Simulation summary

compound & space group & case & method & result \\
\hline
YRhS & F-43m & - & SevenNet-0 (machine-learned potential) & lowest optical phonon at the zone centre (negative if imaginary) -58.20 cm⁻¹ \\
Tl2TeCl2Br4 & No. 87 & - & HSE06 & lowest optical phonon at the zone centre (negative if imaginary) -25.56 cm⁻¹ \\
Na3TeF & No. 221 & under biaxial strain of -2.4% in the (001) plane & MACE-MPA-0 (machine-learned potential) & lowest optical phonon at the zone centre (negative if imaginary) 108.1 cm⁻¹ \\
Cd2Hg4STe5 & No. 156 & - & PBEsol & lowest optical phonon at the zone centre (negative if imaginary) 14.92 cm⁻¹ \\
AuSn & No. 191 & - & r2SCAN & lowest optical phonon at the zone centre (negative if imaginary) -40.35 cm⁻¹ \\
ordered Al0.8Ga0.2 & No. 87 & lattice parameters set to Al4Si values & r2SCAN & lowest optical phonon at the zone centre (negative if imaginary) 162.1 cm⁻¹ \\
Al2SnSe & No. 122 & - & r2SCAN+D3(BJ) & lowest optical phonon at the zone centre (negative if imaginary) 69.79 cm⁻¹; mean electronic relative permittivity 11.06; long-wavelength refractive index (mean over directions) 3.326 \\
CdLaLuSiO6 & No. 146 & - & BEEF-vdW & lowest optical phonon at the zone centre (negative if imaginary) 93.97 cm⁻¹ \\